With HSEsol, we obtain for the (0 0 1) face of cadmium selenide (P42/mnm) (6.5 Å thick) a theoretical smallest direct gap of 2.183 eV. In the lab, bulk CdSe (hexagonal, P63mc) shows a band gap of 1.7 eV.
Calculations on the (11-20) surface of LiBaBi (P63/mmc) (5.0 Å film) with vdW-DF-cx yield a surface energy of 0.71 J/m².
Calculations on Sc3ZnAl3Ge2 (P31m) with r2SCAN yield a lattice constant a of 6.801 Å and a lattice constant c of 3.944 Å.
Calculations on a (0001) slab of AuCu2Sn4 (slab thickness of about 9 Å, indexed in the ordered cell, Sn atoms nearest the surface replaced with Bi) with PBEsol yield a work function of 4.25 eV.
Calculations on RuRh5Pd2 (I4/mmm) with rev-vdW-DF2 yield a density of states within about 0.4 eV of the Fermi level of 1.272 states/eV per atom.
With SCAN+rVV10, we obtain for a (100) slab of Mg4Pt2Ga3 (slab thickness of about 14 Å, indexed in the ordered cell, Mg atoms nearest the surface replaced with Li) a work function of 3.15 eV.
Calculations on the (101) surface of CaTaGe (P4/nmm) (7.2 Å film) with PET-OMat-S (machine-learned potential) yield a surface energy of 1.45 J/m².
Calculations on Sc3PtAu2In3 (P31m) with r2SCAN yield a lattice constant a of 7.628 Å and a lattice constant c of 3.573 Å.
With PBEsol, we obtain for La4Fe3CoSn4N4 (I-42m) a net magnetic moment of 0.45 μB per atom.
Calculations on the (1 0 0) face of MgZn2Te3 (I-4m2) (4.4 Å thick) with MS0 (remark: doubtful: it includes the strain energy of another functional's geometry) yield a surface energy of 0.27 J/m².
Calculations on Nb substituting for V in LaVO4 (P21/c) (1 in 4) with PBEsol yield a substitution energy of -0.12 eV.
With HISS, we obtain for LuScS2Br2 (Pmm2) a mean electron effective mass of 2.01 electron masses.
With PBEsol, we obtain for Li substituting for Mn in L12 MnNi3 (Pm-3m) (1 in 8) a substitution energy of 0.48 eV.
With r2SCAN, we obtain for a Ti atom occupying a Sb lattice site (Ti_Sb) in enargite-type Cu3SbS4 (1/4 substitution) a substitution energy of -3.65 eV.
With r2SCAN, we obtain for Cs2Mg2KTlTe4 (Cm) a formation energy of -1.07 eV per atom.
With r2SCAN+D3(BJ)-ATM, we obtain for the (1 0 0) face of MgCu5 (C2/m) (11.6 Å thick) (remark: doubtful: it includes the strain energy of another functional's geometry) a surface energy of 2.03 J/m².
With HSE06, we obtain for Au substituting for Zn in Li2ZnSnS4 (Pc) (12.5% Au) a lattice constant a of 6.410 Å, a lattice constant b of 6.785 Å, a lattice constant c of 10.27 Å, a mean distance from the doped site to its 4 nearest neighbours of 2.485 Å and a change in volume per atom of 0.452 %.
With r2SCAN, we obtain for a neutral Si vacancy defect (Vac_Si) (site 3 of 5) in Ge4Si7C (R3) (24-atom supercell, elemental reference states) a formation energy of 2.42 eV.
With BEEF-vdW, we obtain for TaNb2Al9 (C2/m) (remark: doubtful: it includes the strain energy of another functional's geometry) a formation energy of -0.40 eV per atom.
With HSE06, we obtain for the (101) surface of Ba3Ni2O6 (I4/mmm) (7.6 Å film) a theoretical band gap of 0.99 eV.
With PBEsol, we obtain for the (100) surface of Cs2N3Br (P4/mbm) (9.4 Å film) a surface energy of 0.16 J/m².
With r2SCAN+D3(BJ), we obtain for a neutral Se vacancy (site 2 of 2) in TaSe2H (R3m) (28-atom cell) a theoretical widest gap near the Fermi level of 0.913 eV and a theoretical gap between filled and empty levels of 0.913 eV.
With r2SCAN, we obtain for the (0 0 1) face of antiferroelectric sodium cyanide (14.6 Å thick) a theoretical band gap of 4.89 eV.
With LDA, we obtain for CoPt2Cu (P4/mmm) (remark: doubtful: it includes the strain energy of another functional's geometry) a formation energy of -0.08 eV per atom.